Calculated properties

Sr2Au2Bi (space group Cmmm) by HSE06 → DOS near E$_{F}$ (about ±0.2 eV) 0.238 states/eV per atom
orthorhombic ZnSnSrSb$_{2}$ (space group Cmc2$_{1}$) by LDA → DOS near E$_{F}$ (about ±0.2 eV) 0.127 states/eV per atom
tetragonal Ag$_{5}$Pt$_{3}$ (space group P4/mmm) by vdW-DF-cx (remark: doubtful) → DOS near E$_{F}$ (about ±0.2 eV) 0.732 states/eV per atom
hexagonal Pd$_{3}$Nb$_{4}$ (space group P6/mmm) by r2SCAN+D3(BJ)-ATM → DOS near E$_{F}$ (about ±0.2 eV) 0.795 states/eV per atom